First-principles data

TiN(100) (bare) versus OH-terminated a-SiO2 at 4.1 per nm², initial uptake of ZrCl4 after the inhibitor butanethiol (100 Pa; a full layer wherever it stays), at 10 Pa precursor by transition-state theory on rev-vdW-DF2//r2SCAN+rVV10 (no better than guessing on published processes) (remark: this method missed its lab check on sticking probabilities; first steps on ideal surfaces, not a film's selectivity; one patch of a glass that a learned potential made; the limits are for a further step that takes 1 s or no time; the slab has a lower form; this approach missed its lab check on selectivity; uptake on TiN(100) is rough) => log₁₀ of uptake rate on TiN(100) over SiO2 (lower limit, 150 °C) -39.0, log₁₀ of uptake rate on TiN(100) over SiO2 (lower limit, 250 °C) -31.9, log₁₀ of uptake rate on TiN(100) over SiO2 (lower limit, 350 °C) -26.8, log10 of the TiN(100)/SiO2 uptake rate ratio, upper limit, at 150 °C -36.9, log10 of the TiN(100)/SiO2 uptake rate ratio, upper limit, at 250 °C -30.3, log10 of the TiN(100)/SiO2 uptake rate ratio, upper limit, at 350 °C -25.4